Ti₄VGa₅(1 1 0) surface [P4/mmm, tetragonal], 3.9 Å slab by DFT (r2SCAN) => nearest-neighbor distance averaged over all atoms 2.733 angstrom, film thickness (nucleus to nucleus) 2.126 angstrom, shortest interatomic distance 2.725 angstrom
AgBS2 [C2/c], (001) surface, 11.6 Å film by DFT (r2SCAN) => nearest-neighbor distance averaged over all atoms 1.997 angstrom, film thickness (nucleus to nucleus) 10.69 angstrom, shortest interatomic distance 1.736 angstrom
BaCuGe₃, (100)-cut slab, ca. 9 Å thick, in the ordered crystal's own setting, outermost Cu sites occupied by Pt by DFT (PBEsol) => nearest-neighbor distance averaged over all atoms 2.648 angstrom, out-of-plane distance between the outermost atoms 6.910 angstrom, nearest-neighbour separation between a substitutional atom and the host film 2.434 angstrom
Pd5Se [C2/m], (010) surface, 6.5 Å film by DFT (r2SCAN) => nearest-neighbor distance averaged over all atoms 2.511 angstrom, film thickness (nucleus to nucleus) 4.501 angstrom, shortest interatomic distance 2.447 angstrom